formula	method	remark	Schottky barrier to the conduction band [eV]	Schottky barrier to the valence band [eV]
ScSi on In2AsP(001)	r2SCAN with HSE06 band edges	this method failed a lab check: a barrier's change between two contacts on one III–V crystal; this method failed a lab check: a barrier's change between two nitrides or other such compounds on Si or Ge	-0.156	0.907
Ni3Ge/Ge (100) contact	r2SCAN with HSE06 band edges	-	0.731	-0.0788
W (100) (Im-3m)/cubic NaBr (100) interface	r2SCAN+rVV10 with HSE06 band edges	this method failed a lab check: a barrier's change between two metals on one substrate	0.595	4.74
hexagonal Cr2AlC (10-10)/cubic LiZnP (110) interface	r2SCAN+rVV10 with HSE06 band edges	this method failed a lab check: a barrier's change between two metals on one substrate	0.964	0.888